Calculations on SbTeCl (P63mc) with r2SCAN+rVV10 shifted to the HSE06 gap yield a long-wavelength limit of the optical refractive index n_∞ of 3.17, an ion-clamped dielectric constant of 10.1, a RI at 589 nm of 3.89, an optical birefringence (λ → ∞) of 0.346, a birefringence value (Δn) at λ = 589 nm of 0.674 and a direct optical absorption onset E_onset at 1 μm⁻¹ of 1.97 eV.
Calculations on the magnesium vanadium oxide Mg4V2O9 (P-3c1) with r2SCAN shifted to the HSE06 gap yield a long-wavelength limit of the optical refractive index n_∞ of 2.18, an ion-clamped dielectric constant of 4.74, a RI at 589 nm of 2.28, an optical birefringence (λ → ∞) of 0.073, a birefringence value (Δn) at λ = 589 nm of 0.085 and a V-number of 15.
With r2SCAN shifted to the HSE06 gap, we obtain for PrNdO2(CN2) (P3m1) a long-wavelength limit of the optical refractive index n_∞ of 1.97, an ion-clamped dielectric constant of 3.87, a RI at 589 nm of 2.01, an optical birefringence (λ → ∞) of 0.294, a birefringence value (Δn) at λ = 589 nm of 0.323 and a V-number of 34.
Calculations on C13H14FNO6 (P-1) with r2SCAN+rVV10 shifted to the HSE06 gap yield a long-wavelength limit of the optical refractive index n_∞ of 1.69, an ion-clamped dielectric constant of 2.85, a RI at 589 nm of 1.73, an optical birefringence (λ → ∞) of 0.190, a birefringence value (Δn) at λ = 589 nm of 0.228 and a V-number of 22.
With r2SCAN shifted to the HSE06 gap, we obtain for CoAsTe (P213) a long-wavelength limit of the optical refractive index n_∞ of 4.62, an ion-clamped dielectric constant of 21.4, a RI at 589 nm of 5.83, a direct optical absorption onset E_onset at 1 μm⁻¹ of 1.20 eV, a calculated absorption threshold measured from the band-gap energy of 0.16 eV and a direct optical absorption onset E_onset at 10 μm⁻¹ of 1.59 eV.
Calculations on Yb2Ti(BO3)2 (C2/m) with r2SCAN+U shifted to the HSE06 gap yield a long-wavelength limit of the optical refractive index n_∞ of 2.21, an ion-clamped dielectric constant of 4.87, a RI at 589 nm of 2.78, an optical birefringence (λ → ∞) of 0.195, a birefringence value (Δn) at λ = 589 nm of 0.355 and a direct optical absorption onset E_onset at 1 μm⁻¹ of 2.01 eV.
With r2SCAN+rVV10 shifted to the HSE06 gap, we obtain for the thallium zinc plutonium sulfide TlZnPuS3 (Cmcm) a long-wavelength limit of the optical refractive index n_∞ of 2.38, an ion-clamped dielectric constant of 5.65, a RI at 589 nm of 2.50, an optical birefringence (λ → ∞) of 0.164, a birefringence value (Δn) at λ = 589 nm of 0.233 and a direct optical absorption onset E_onset at 1 μm⁻¹ of 2.88 eV.
Calculations on C6H24Br2N4O2 (P21/c) with r2SCAN+rVV10 shifted to the HSE06 gap yield a long-wavelength limit of the optical refractive index n_∞ of 1.63, an ion-clamped dielectric constant of 2.65, a RI at 589 nm of 1.65, an optical birefringence (λ → ∞) of 0.044, a birefringence value (Δn) at λ = 589 nm of 0.047 and a V-number of 51.
Calculations on Lu(OH)Se (P21/m) with r2SCAN shifted to the HSE06 gap yield a long-wavelength limit of the optical refractive index n_∞ of 2.27, an ion-clamped dielectric constant of 5.14, a RI at 589 nm of 2.36, an optical birefringence (λ → ∞) of 0.248, a birefringence value (Δn) at λ = 589 nm of 0.302 and a V-number of 18.
Calculations on Ba4Np3S10 (I4/mmm) with r2SCAN+rVV10 shifted to the HSE06 gap yield a long-wavelength limit of the optical refractive index n_∞ of 2.42, an ion-clamped dielectric constant of 5.85, a RI at 589 nm of 2.64, an optical birefringence (λ → ∞) of 0.025, a birefringence value (Δn) at λ = 589 nm of 0.023 and a direct optical absorption onset E_onset at 1 μm⁻¹ of 2.56 eV.
Calculations on C13H16ClN3O2S (P-1) with r2SCAN+rVV10 shifted to the HSE06 gap yield a long-wavelength limit of the optical refractive index n_∞ of 1.78, an ion-clamped dielectric constant of 3.17, a RI at 589 nm of 1.83, an optical birefringence (λ → ∞) of 0.205, a birefringence value (Δn) at λ = 589 nm of 0.244 and a V-number of 22.
Calculations on the rubidium potassium vanadium chloride RbKVCl6 (C2) with r2SCAN+U+rVV10 shifted to the HSE06 gap yield a long-wavelength limit of the optical refractive index n_∞ of 1.75, an ion-clamped dielectric constant of 3.07, a RI at 589 nm of 1.84, an optical birefringence (λ → ∞) of 0.033, a birefringence value (Δn) at λ = 589 nm of 0.056 and a direct optical absorption onset E_onset at 1 μm⁻¹ of 2.67 eV.
With r2SCAN shifted to the HSE06 gap, we obtain for α-AgGaO2 (R-3m) a long-wavelength limit of the optical refractive index n_∞ of 2.23, an ion-clamped dielectric constant of 4.96, a RI at 589 nm of 2.31, an optical birefringence (λ → ∞) of 0.091, a birefringence value (Δn) at λ = 589 nm of 0.117 and a direct optical absorption onset E_onset at 1 μm⁻¹ of 4.02 eV.
Calculations on ordered CsBr0.25Cl0.75 (Cmmm) with r2SCAN+rVV10 shifted to the HSE06 gap yield a long-wavelength limit of the optical refractive index n_∞ of 1.59, an ion-clamped dielectric constant of 2.53, a RI at 589 nm of 1.61, an optical birefringence (λ → ∞) of 0.000, a birefringence value (Δn) at λ = 589 nm of 0.001 and a V-number of 45.
Calculations on Rb3Eu(BO3)2 (Pnnm) with r2SCAN shifted to the HSE06 gap yield a long-wavelength limit of the optical refractive index n_∞ of 1.72, an ion-clamped dielectric constant of 2.97, a RI at 589 nm of 1.83, an optical birefringence (λ → ∞) of 0.118, a birefringence value (Δn) at λ = 589 nm of 0.229 and a direct optical absorption onset E_onset at 1 μm⁻¹ of 2.58 eV.
Calculations on the rubidium yttrium beryllium fluoride RbYBe2F8 (C2/m) with r2SCAN shifted to the HSE06 gap yield a long-wavelength limit of the optical refractive index n_∞ of 1.36, an ion-clamped dielectric constant of 1.84, a RI at 589 nm of 1.36, an optical birefringence (λ → ∞) of 0.011, a birefringence value (Δn) at λ = 589 nm of 0.011 and a V-number of 110.